Computed values

hybrid DFT (HSE06) run on 4H-silicon carbide, V(Si)–F(C) complex, on the hexagonal site of Si and the quasi-cubic site of C, net spin 2 μB at charge +1 and 1 μB at charge 0, in a metastable form at charge 0 finished: (+/0) CTL above the VBM = 1.75 eV, (+/0) CTL below the CBM = 1.39 eV
transition-state theory on optB88-vdW//r2SCAN+rVV10 run on amorphous SiO2 surface with an OH density of 4.1 nm⁻², reaction O-H* + Mo(NtBu)2(NMe2)2 → O-Mo(NtBu)2(NMe2)* + HNMe2 (Mo(NtBu)2(NMe2)2 = bis(tert-butylimido)bis(dimethylamido)molybdenum) at a full inhibitor layer of (dimethylamino)trimethylsilane (bound by SiMe3(NMe2) + H* → SiC3H9* + C2H7N; 2.8 per nm²), less one molecule per cell,, 1.45 nm² cell, gas at 10 Pa (remark: not checked against measurements; one patch of a glass that a learned potential made; the slab has a lower form; with estimated vibrations) finished: log10(r_net / s⁻¹) per site at 150 °C, competing reactions neglected = 4.1, log10(r_net / s⁻¹) per site at 250 °C, competing reactions neglected = 3.3, log10(r_net / s⁻¹) per site at 350 °C, competing reactions neglected = 2.1
DFT (LDA) run on monoclinic Hf0.5Zr0.5O2 of space group P21/c doped with La (6.25% of cation sites) and Si (3.12% of cation sites), compensated by vacancies on 1.56% of O sites, stress-free, one quasi-random Zr15Hf14La2SiO63 cell (remark: not checked against measurements) finished: total energy relative to the ferroelectric orthorhombic phase (Pca21) = -19.5 meV per formula unit
hybrid DFT (HSE06) run on Al-substituted m-phase Hf0.75Zr0.25O2 (P21/c) with an Al cation fraction of 12.5% and a compensating O-vacancy fraction of 3.12%, stress-free, one quasi-random Hf21Zr7Al4O62 cell (remark: not checked against measurements) finished: average high-frequency dielectric constant ε∞ = 4.13
DFT (r2SCAN) run on polar orthorhombic (Pca21) Hf0.5Zr0.5O2 with Si on 6.25% of the cation sites, (111) film at -2% biaxial strain, one quasi-random Hf15Zr15Si2O64 cell (remark: not checked against measurements) finished: average high-frequency dielectric constant ε∞ = 4.77
HSE06 on r2SCAN geometries run on P-site-doped InP (F-43m) with 7.3×10²⁰ Se atoms per cm³ (3.7% of that sublattice), periodic array of neutral dopants, at the undoped r2SCAN+rVV10 lattice, no spin-orbit coupling (remark: this method missed its lab check; the Fermi level is uncertain; the sampled k-points may miss some valleys) finished: Fermi energy measured from the top of the valence band = 2.387 eV, absorption-edge blueshift = 1.094 eV
r2SCAN on r2SCAN+rVV10 geometries run on a-SrTiO3, reaction Ti-O + H2O → Ti-OH + H-O of one molecule with one Ti-O bond, at one 1.8 Å bond picked for a low transition state, with the attacked Ti bonded to 5 O, and the leaving O to 1 Ti and 3 Sr at angles of 100°, 100° and 106° to the bond (remark: the same calculation in r2SCAN+rVV10 missed its lab check on reaction energies; a learned potential made the glass; other bonds change too; the search is unsure in glasses with a metal; the attacked bond doesn't fully break) finished: reaction energy ΔE referenced to the isolated molecule and the bare glass, negative if favorable = -0.57 eV
DFT (r2SCAN) run on vacancy-compensated Zn-doped wurtzite Al0.75Sc0.25N (Zn on 18.8% of cation sites, vacancies on 6.25% of N sites), stress-free, one quasi-random Al27Sc12Zn9N45 cell, lowest unconstrained path found for polarization reversal in 48 formula units (remark: not checked against measurements) finished: ferroelectric switching barrier = 45.6 meV per formula unit